With MACE-MPA-0 (machine-learned potential), we obtain for tetragonal SrAuZn2Ga in I4mm a B_0 of 53 GPa. Calculations on CaRu2Al3 in P4/mmm with PBEsol yield a B_0 of 111 GPa. With PBEsol, we obtain for trigonal Ga2AlAsBi2 in P3m1 a B_0 of 48 GPa. Calculations on rhombohedral Sc6YBiO12 in R-3 with HSEsol yield a B_0 of 168 GPa.